Simulation summary

When tetrakis(dimethylamido)hafnium adsorbed on a full inhibitor layer of aniline (bound by aniline → C6H6N* + ½ H2; 4.5 per nm²), less one molecule per cell, on bare (100) face of TiN (in-plane cell area 1.78 nm²) is calculated with transition-state theory on r2SCAN+rVV10 (remark: not checked against measurements; with estimated vibrations), the base-10 logarithm of the rate constant for desorption of the intact molecule in s⁻¹ at 150 °C is 12.0.

We ran transition-state theory on optB88-vdW//r2SCAN+rVV10 on MoO2Cl2 adsorbed on a full inhibitor layer of aniline (bound by aniline + OH* → C6H6N* + H2O; 3.9 per nm²) on OH-terminated amorphous Ta2O5 (4.7 OH nm⁻²) (in-plane cell area 1.27 nm²) (remark: not checked against measurements; one patch of a glass that a learned potential made; the slab has a lower form; with estimated vibrations) and found that its base-10 logarithm of the rate constant for desorption of the intact molecule in s⁻¹ at 250 °C is 12.0 and its base-10 logarithm of the rate constant for desorption of the intact molecule in s⁻¹ at 400 °C is 13.0.

We ran transition-state theory on rev-vdW-DF2//r2SCAN+rVV10 on H2O adsorbed on a full inhibitor layer of trimethoxy(propyl)silane (bound by Si(nPr)(OMe)3 + H* → SiC5H13O2* + CH4O; 2.8 per nm²) on OH-terminated amorphous SiO2 (4.1 OH nm⁻²) (in-plane cell area 1.45 nm²) (remark: r2SCAN+rVV10 missed its lab check on layers' densities and losses; one patch of a glass that a learned potential made; the slab has a lower form) and found that its base-10 logarithm of the rate constant for desorption of the intact molecule in s⁻¹ at 150 °C is 12.7.

When (cyclopentadienyl)tris(dimethylamido)hafnium adsorbed on a full inhibitor layer of hexanethiol (bound by HexSH → C6H13S* + ½ H2; 5.7 per nm²), less one molecule per cell, on bare Ru(0001) slab (in-plane cell area 1.57 nm²) is calculated with transition-state theory on r2SCAN+rVV10 (remark: not checked against measurements; with estimated vibrations), the base-10 logarithm of the rate constant for desorption of the intact molecule in s⁻¹ at 150 °C is 11.9.